First-principles data

TiNbO4 (1 0 1) [P21212, orthorhombic] was studied in r²SCAN, where its surface energy per unit area equals 1.08 J/m².
Within r²SCAN, WRuSi (2 1 0) [Pnma, orthorhombic] is found to have a surface energy per unit area of 2.43 J/m².
Hf3CoRh2Bi3 (1 1 2) [I-4m2, tetragonal] (non-spin-polarized) was studied in r²SCAN, where its surface energy per unit area equals 1.61 J/m².
Within r²SCAN, Rb2K4O (21-30) [P-6m2, hexagonal] is found to have a surface energy per unit area of 0.08 J/m².
Within r²SCAN+rVV10, La4As2O4S5 (0 1 -2) [P1, triclinic] is found to have a surface energy per unit area of 0.75 J/m².
TlScTe2 (10-14) [R-3m, rhombohedral] was studied in r²SCAN+rVV10, where its surface energy per unit area equals 0.40 J/m².
Within r²SCAN, TiZnSb2 (1 0 0) [I-42d, tetragonal] is found to have a surface energy per unit area of 0.31 J/m².
Within r²SCAN+rVV10, Ca2PtInGaAs3 (0001) [P-3m1, trigonal] is found to have a surface energy per unit area of 1.00 J/m².
Within r²SCAN, YAlS3 (1 0 1) [Pnma, orthorhombic] is found to have a surface energy per unit area of 0.70 J/m².
Within r²SCAN, CdAlGe3Si3AsS (01-18) [R3m, rhombohedral] (remark: may be polar) is found to have a surface energy per unit area of 1.12 J/m².
Within r²SCAN+D4, tetragonal scheelite BiVO4 (1 1 4) (remark: perhaps lowered by a distortion) is found to have a surface energy per unit area of 0.65 J/m².
AuIr3O8 (1 0 0) [Cmmm, orthorhombic] was studied in r²SCAN, where its surface energy per unit area equals 1.11 J/m².
TiSnF6 (-1 1 2) [P1, triclinic] was studied in r²SCAN, where its surface energy per unit area equals 0.22 J/m².
CaNiN (0 0 1) [P42/mmc, tetragonal] (non-spin-polarized) was studied in r²SCAN, where its surface energy per unit area equals 1.45 J/m².
Within r²SCAN, patronite VS4 (0 0 1) is found to have a surface energy per unit area of 0.05 J/m².
Zr5Al3C (21-31) [P63/mcm, hexagonal] was studied in r²SCAN, where its surface energy per unit area equals 1.91 J/m².
AlNbO3 (10-13) [P-6m2, hexagonal] was studied in r²SCAN (remark: may be polar), where its surface energy per unit area equals 2.22 J/m².
Cu3Ga (2 1 1) [Pm-3m, cubic] was studied in r²SCAN, where its surface energy per unit area equals 1.47 J/m².
YTaRhIrSb2 (0 0 1) [I212121, orthorhombic] was studied in r²SCAN (remark: may be polar), where its surface energy per unit area equals 1.72 J/m².
Within r²SCAN+rVV10, Sr4BiSbTe (1 1 2) [I212121, orthorhombic] (remark: may be polar) is found to have a surface energy per unit area of 0.69 J/m².
Within r²SCAN+rVV10, In4BiTe2 (3 3 2) [I41/amd, tetragonal] is found to have a surface energy per unit area of 0.38 J/m².
PbBi6O12 (1 2 0) [P-1, triclinic] was studied in r²SCAN, where its surface energy per unit area equals 0.30 J/m².
MgFe2PdO6 (01-12) [R3, rhombohedral] was studied in r²SCAN+U (remark: may be polar), where its surface energy per unit area equals 1.37 J/m².
MgNiTiO(PO4)2 (1 0 0) [Pnma, orthorhombic] was studied in r²SCAN+U (remark: may be polar), where its surface energy per unit area equals 1.06 J/m².
Within r²SCAN+rVV10, BiS2 (0 0 1) [C2/m, monoclinic] is found to have a surface energy per unit area of 0.31 J/m².
Within r²SCAN+rVV10, MgPo (3 3 1) [F-43m, cubic] (remark: may be polar) is found to have a surface energy per unit area of 0.52 J/m².
Within r²SCAN, MgTe2 (2 0 1) [Pnnm, orthorhombic] is found to have a surface energy per unit area of 0.36 J/m².
Within r²SCAN, HgTi2O5 (1 -1 1) [P-1, triclinic] is found to have a surface energy per unit area of 0.38 J/m².
Within r²SCAN, CoNi2Ga7 (3 2 1) [I4/mmm, tetragonal] (non-spin-polarized) is found to have a surface energy per unit area of 1.24 J/m².
Within r²SCAN+rVV10, the (11-26) facet of (SF3)(BF4) [R3, rhombohedral] is found to have a surface energy per unit area of 0.20 J/m².
Within r²SCAN, BeSiO3 (0 1 0) [Aem2, orthorhombic] is found to have a surface energy per unit area of 1.28 J/m².
Within r²SCAN, the (0001) surface of Na4Li2O [P-3m1] is found to have a surface energy per unit area of 0.09 J/m².